Computed values

When the (001) surface of Mg2Cd3Se5 [I-4m2] (ending in half a plane of Cd over Se and Cd, from the bulk band edges) is calculated with r2SCAN+rVV10, the ionization potential is 5.86 eV.